DFT results

[r²SCAN] Pa₂MoSi₂ [P4/mbm]: unscreened Drude plasma energy = 2.97 eV, lowest principal unscreened plasma frequency = 2.91 eV, lowest plasmon energy = 17.09 eV, localised surface plasmon Q factor (−ε_1/ε_2) for 633 nm light = 0.03, solar-weighted absorptance of an optically thick sample = 40 %, visible transmittance T_vis at a film thickness of 10 nm = 19 %
[r²SCAN] LaPt₂GeSi [P4/nmm]: unscreened Drude plasma energy = 4.58 eV, lowest principal unscreened plasma frequency = 1.82 eV, lowest plasmon energy = 15.72 eV, localised surface plasmon Q factor (−ε_1/ε_2) for 633 nm light = 0.30, solar-weighted absorptance of an optically thick sample = 42 %, visible transmittance T_vis at a film thickness of 10 nm = 37 %
[r²SCAN] Sr₄AlSn₃ [Pmm2]: unscreened Drude plasma energy = 2.06 eV, lowest principal unscreened plasma frequency = 0.59 eV, lowest plasmon energy = 10.94 eV, solar-weighted absorptance of an optically thick sample = 59 %, visible transmittance T_vis at a film thickness of 10 nm = 27 %, spectral width of the indefinite-permittivity range = 0.40 eV
[r²SCAN] Y₂Rh₃Ga [R3̄m]: unscreened Drude plasma energy = 3.92 eV, lowest principal unscreened plasma frequency = 3.35 eV, lowest plasmon energy = 11.61 eV, localised surface plasmon Q factor (−ε_1/ε_2) for 633 nm light = 0.07, solar-weighted absorptance of an optically thick sample = 40 %, visible transmittance T_vis at a film thickness of 10 nm = 18 %
[r²SCAN] Ag₅Te₄ [I4/m]: unscreened Drude plasma energy = 3.58 eV, lowest principal unscreened plasma frequency = 3.41 eV, lowest plasmon energy = 1.65 eV, transparency window width above the plasmon energy = 0.00 eV, solar-weighted absorptance of an optically thick sample = 50 %, visible transmittance T_vis at a film thickness of 10 nm = 40 %
[r²SCAN] CaAl₁₂ [I4/mmm]: unscreened Drude plasma energy = 7.63 eV, lowest principal unscreened plasma frequency = 7.48 eV, lowest plasmon energy = 14.95 eV, localised surface plasmon Q factor (−ε_1/ε_2) for 633 nm light = 1.4, solar-weighted absorptance of an optically thick sample = 14 %, visible transmittance T_vis at a film thickness of 10 nm = 9 %
[r²SCAN] Y₂ZrIr₃ [P6₃/mmc]: unscreened Drude plasma energy = 2.91 eV, lowest principal unscreened plasma frequency = 2.35 eV, lowest plasmon energy = 14.58 eV, localised surface plasmon Q factor (−ε_1/ε_2) for 633 nm light = 0.00, solar-weighted absorptance of an optically thick sample = 43 %, visible transmittance T_vis at a film thickness of 10 nm = 21 %
[r²SCAN] Cu₈Zn₂Al [C2/m]: unscreened Drude plasma energy = 8.33 eV, lowest principal unscreened plasma frequency = 7.84 eV, lowest plasmon energy = 12.17 eV, localised surface plasmon Q factor (−ε_1/ε_2) for 633 nm light = 5.8, solar-weighted absorptance of an optically thick sample = 18 %, visible transmittance T_vis at a film thickness of 10 nm = 56 %
[r²SCAN] Mg2WRh3 [P4/mmm]: unscreened Drude plasma energy = 5.94 eV, lowest principal unscreened plasma frequency = 5.60 eV, lowest plasmon energy = 12.72 eV, localised surface plasmon Q factor (−ε_1/ε_2) for 633 nm light = 0.37, solar-weighted absorptance of an optically thick sample = 36 %, visible transmittance T_vis at a film thickness of 10 nm = 23 %
[r²SCAN] YAg2GeSe4 [Cm]: unscreened Drude plasma energy = 3.45 eV, lowest principal unscreened plasma frequency = 1.88 eV, lowest plasmon energy = 15.74 eV, solar-weighted absorptance of an optically thick sample = 64 %, visible transmittance T_vis at a film thickness of 10 nm = 59 %, spectral width of the indefinite-permittivity range = 0.29 eV
[r2SCAN+rVV10] Y₆BiAs₂Se₃ [C2/m]: unscreened Drude plasma energy = 3.68 eV, lowest principal unscreened plasma frequency = 3.00 eV, lowest plasmon energy = 1.54 eV, transparency window width above the plasmon energy = 0.00 eV, solar-weighted absorptance of an optically thick sample = 57 %, visible transmittance T_vis at a film thickness of 10 nm = 64 %
[r²SCAN] SrRh₂InSi [P4/nmm]: unscreened Drude plasma energy = 4.21 eV, lowest plasmon energy = 13.69 eV, localised surface plasmon Q factor (−ε_1/ε_2) for 633 nm light = 0.41, solar-weighted absorptance of an optically thick sample = 40 %, visible transmittance T_vis at a film thickness of 10 nm = 33 %, spectral width of the indefinite-permittivity range = 0.00 eV